Calculated properties

formula, space group, case, method, remark, result
YNbO4, P2/c, "neutral Nb vacancy, 24-atom cell", SCAN, -, total magnetic moment per cell 5 Bohr magnetons; largest single-site spin moment (m_max) 0.800 Bohr magnetons
K2PbP3, No. 166, -, LDA, -, heat of formation -0.1 eV/atom
chalcopyrite ZnSiP2, I-42d, "neutral Zn vacancy, 32-atom cell, from the pure elements", LDA, doubtful, E_f 3.1 eV
Zr2AlN MAX phase, -, "(10-10) surface plane, film thickness 14.0 Å", GGA-PBEsol, -, surface energy γ 2.4 J/m²